Within r²SCAN+rVV10, CaTiO₃ (perovskite, 8 f.u. cell, 6 Ba in place of Ca, 6 Zr in place of Ti) (one special quasirandom structure, stress-free) (remark: not checked against measurements; the perovskite cell's tilts and polarity may come from its cation order) is found to have a formation energy relative to 0.25 perovskite CaTiO₃ + 0.75 perovskite BaZrO₃ of 228.5 meV per formula unit.